Computed values

Crystal  Space group  System  Functional  Remark  Result  observed
Be<sub>2</sub>SrPAs  I4mm  -  DFT (LDA)  -  theoretical smallest direct gap 0.504 eV  -
Ge<sub>2</sub>O  P-3m1  -  DFT-HSE06  -  theoretical band gap 0.00 eV  -
zirconium titanium vanadium nitride (Zr<sub>2</sub>TiVN<sub>4</sub>)  I4/mmm  -  SevenNet-0 (machine-learned potential)  not the ground state; without LO-TO splitting  highest zone-center phonon frequency 531 cm⁻¹  -
calcium lanthanum silicide (CaLaSi<sub>2</sub>)  Amm2  -  DFT-PBEsol  -  volume 23.8 Å³ per atom  -
Mg3Cd3Zn2O8  P4mm  -  MACE-MPA-0 (machine-learned potential)  -  volume 11.5 Å³ per atom  -
sodium aluminum vanadium oxide (NaAlVO<sub>4</sub>)  I-4  -  MACE-MPA-0 (machine-learned potential)  -  volume 15.5 Å³ per atom  -
intermetallic CaLaIr<sub>2</sub>  Fm-3m  -  mBEEF  -  volume 21.0 Å³ per atom  -
RhLiSSe  R3m  -  DFT-r2SCAN  -  hole mass (harmonic mean over directions) 1.558 m_e  -
intermetallic MnPd<sub>2</sub>Pb  Fm-3m  biaxially strained by +2.4% in the (001) plane, cell otherwise fixed  TM  -  density of states within about 0.2 eV of the Fermi level 0.497 states/eV per atom; mean Fermi velocity 6.318 10⁵ m/s; spin polarisation near the Fermi level -1.99 %; largest spin moment on one atom 4.065 μB; energy relative to the unstrained cell 14.36 meV/atom; mean in-plane stress, positive in tension 5.499 GPa  -
MoNbSeTe<sub>3</sub>  P3m1  -  optB86b-vdW  doubtful: a missing or small moment may come from starting with too little spin, or none  largest spin moment on one atom 0.027 μB  -
Pb4SnS4Se  R-3m  -  PET-MAD-S 1.6 (machine-learned potential)  -  bulk modulus 54 GPa  -
Zr<sub>3</sub>BN  R-3  -  r²SCAN+SOC  -  volume 15.7 Å³ per atom  -
LiScAuTl  F-43m  -  QSGW  -  theoretical band gap 0.27 eV  -
intermetallic MgTaZn  P4/nmm  -  DFT-r2SCAN  -  density 8.608 g/cm³; mean distance to the nearest neighbour 2.835 Å; lattice constant a 2.856 Å; lattice constant c 12.80 Å; mean distance from the Ta site to its 13 nearest neighbours 3.000 Å  -
zinc blende ZnO  -  biaxially strained by -1.6% in the (110) plane  PBEsol on HSE06 bands + SOC  -  electron mobility at 300 K (mean over directions) 388.0 cm²/(V s); electron mobility at 300 K (in the strained plane, on average) 378.0 cm²/(V s); electron mobility at 300 K (normal to the strained plane) 408.0 cm²/(V s)  unstrained ZnO (wurtzite, P63mc): electron mobility 200 cm²/(V s) (bulk)
NaLiS  P4/nmm  -  DFT-HSE06  -  lattice constant a 4.016 Å; lattice constant c 6.493 Å; density 1.966 g/cm³; mean distance to the nearest neighbour 2.572 Å  a = 4.026, c = 6.495 Å (anti-PbFCl)
potassium strontium phosphide (KSrP)  R-3m  -  GW (G0W0@r²SCAN)  -  theoretical smallest direct gap 1.661 eV  -
Sc<sub>6</sub>Mg<sub>2</sub>NO  Fm-3m  -  DFT-HSE06  without LO-TO splitting  highest zone-center phonon frequency 441 cm⁻¹  -
Ni<sub>4</sub>Pt<sub>2</sub>PdCoGe<sub>2</sub>Si<sub>2</sub>  I4mm  -  DFT-r2SCAN  -  volume 12.7 Å³ per atom  -
tetragonal scheelite VBiO<sub>4</sub>  I4<sub>1</sub>/a  -1% strain applied along the [001] axis  RS-DDH  -  theoretical smallest direct gap 3.414 eV  -
TiZrN<sub>2</sub>O  Fmm2  -  SCAN+rVV10  -  volume 15.8 Å³ per atom  -
lutetium hafnium oxide (Lu<sub>2</sub>HfO<sub>5</sub>)  C2/c  keeping the Lu<sub>2</sub>TiO<sub>5</sub> lattice  DD-RSH-CAM  -  theoretical band gap 7.89 eV  -
scandium yttrium nitride (Sc<sub>2</sub>YN<sub>3</sub>)  Cmcm  -  DFT-HSE06  -  theoretical smallest direct gap 1.035 eV; hole mass (harmonic mean over directions) 0.349 m_e  -
ReSeTe  Pm  -  HSE06+D3(BJ)  -  bulk modulus 61 GPa  -